loss of one H atom from adsorbed C2H4 to the Ru(10-11) surface, leaving CH2CH* and H* by harmonic transition-state theory on RPBE//rev-vdW-DF2 -> log10 of the forward rate constant in s⁻¹ (200 °C) 9.7, log10 of the forward rate constant in s⁻¹ (300 °C) 10.3, log10 of the forward rate constant in s⁻¹ (400 °C) 10.7, log10 of the backward rate constant in s⁻¹ (300 °C, per site at unit coverages) 7.1, log10 of the reaction probability per collision from the gas (300 °C) -0.2
β-Ga2O3 in #12, complex formed by substitutional Li on the Ga site and substitutional Cl on the O site, in its lowest form at each charge by HSE06 (remark: not checked against measurements) -> change in formation energy at a hydrostatic volume change of -1.5% (charge -1, Fermi level at the valence band top) 132 meV, change in formation energy at a hydrostatic volume change of +1.5% (charge -1, Fermi level at the valence band top) -135 meV, change in formation energy at -2% biaxial strain in the (001) plane (charge -1, Fermi level at the valence band top) 201 meV, change in formation energy at +2% biaxial strain in the (001) plane (charge -1, Fermi level at the valence band top) -325 meV, change in formation energy at -1% strain under uniaxial stress along [100] (charge -1, Fermi level at the valence band top) 8 meV, change in formation energy at +1% strain under uniaxial stress along [100] (charge -1, Fermi level at the valence band top) -12 meV
HF-dosed SiO2 (0001) surface (α-quartz, initially 9.7 geminal Si-OH per nm²) after adsorption of 5.6 HF per nm², 1.44 nm² cell by r2SCAN+rVV10 (remark: from a provisional projection) -> mean ICOHP of the intact back bonds to O before the modification (surface Si bonded to 1 F of the added atoms) -8.92 eV, mean ICOHP of the intact back bonds to O after the modification (surface Si bonded to 1 F of the added atoms) -9.16 eV
amorphous InGaZnO4 (cooled at 3 K/ps), O atom (bonded to 2 Ga and 2 Zn; 3.75 Å from the defect) at interstitial H (charge +1; as a hydroxyl; nearest metals In at 2.5 Å, In at 2.7 Å, In at 2.7 Å, Zn at 2.7 Å and Ga at 2.7 Å) by r2SCAN (remark: not checked against measurements; a learned potential made the glass; without the cell's charged background, about 0.2 eV higher per unit of positive charge; with the core hole its sign may differ) -> initial-state O 1s binding-energy shift (relative to its element's mean in the defect-free film) 0.88 eV, initial-state O 1s binding-energy shift (relative to the same atom without the defect) 0.06 eV
ligand-exchange equilibrium [Pt(H2O)4]²⁺ + C2H8N2 ⇌ [Pt(C2H8N2)(H2O)2]²⁺ + 2 H2O in water, ligand, in any protonation state: ethylenediamine by DLPNO-CCSD(T)/CBS//B3LYP-D4 plus ωB97M-V/SMD solvation with no outer waters (remark: the same calculation in ωB97M-V/SMD missed its lab check; the method's mean absolute error on like measurements is 9.5 log units) -> log10 of the binding constant at 25 °C 38.9
dissociative electron ionisation of isolated InCl(OH) (products: InCl, OH⁺, 2 e⁻) by r2SCAN-D4//ωB97X-D3(BJ) (remark: not checked against measurements) -> thermochemical threshold energy at 0 K 14.74 eV
H interstitial at the SiO2/Si0.75Ge0.25(001) interface (Si0.75Ge0.25 strained to Si), 8.3 Å into the Si0.75Ge0.25 from interface 1, bonded to 1 Ge + 1 Si at charge +1, bonded to 1 Si at charge -1 by HISS (remark: one site in one model; a metastable level in HSE06; the same calculation in HSE06 missed its lab check) -> transition level above valence band of Si0.75Ge0.25 (+1/0) 0.90 eV, transition level above valence band of Si0.75Ge0.25 (0/-1) 0.52 eV
diamond cubic Si in #227, complex formed by substitutional Ga and substitutional Bi, charge 0, atom: Bi with 3 Si at 2.61 Å and 1 Ga at 2.67 Å, part of the defect by PBEsol ΔSCF on r2SCAN geometries (remark: such values missed their lab check, which had only other elements; one k-point can split like atoms by about 0.3 eV; the frozen core may make Bi's shifts too large) -> core-level Bi 4f binding-energy shift (relative to Bi on Si's site at charge +1) -0.56 eV
SiHBr3 bound to the silicon-terminated (10-11) face of hexagonal-phase MoSi2 by RPBE//rev-vdW-DF2 (remark: the same calculation in rev-vdW-DF2 missed its lab check) -> adsorption energy (negative if bound) 0.26 eV, formation energy (against HBr(g), SiH4(g) and H2(g)) -1.79 eV
a-Al2O3 with OH coverage of 7.2 nm⁻², C atom (bonded to H, N and C; one of 2 alike) of intact adsorbed pyridine, coverage 0.90 per nm² by PBEsol ΔSCF on r2SCAN+rVV10 geometries (remark: one small patch, and a learned potential made the glass; the surface is metastable, as it has a lower form; less sure, as electrons probably drifted into a level that the hole pulls down) -> core-level C 1s binding energy (from the vacuum level of the adsorbate-free surface, calibrated to one measured line) 291.51 eV
amorphous oxide with a metal composition of In:Ga:Zn = 3:1:2, O atom (bonded to 3 In and 1 Zn; 3.26 Å from the defect) at interstitial H (charge +1; as a hydroxyl; nearest metals Ga at 2.4 Å, In at 2.6 Å, In at 2.6 Å, Zn at 2.7 Å and In at 2.8 Å) by LAK on r2SCAN geometries (remark: such values missed their lab check; a learned potential made the glass) -> quadrupole coupling C_Q of ¹⁷O 2.90 MHz
the gas-phase dissociative electron attachment e⁻ + CF3CH2CH3 → CH3CHCF3 + H⁻, parent molecule: 1,1,1-trifluoropropane by ωB97M-V//ωB97X-D3(BJ) (remark: not checked against measurements) -> thermochemical threshold energy at 0 K 3.51 eV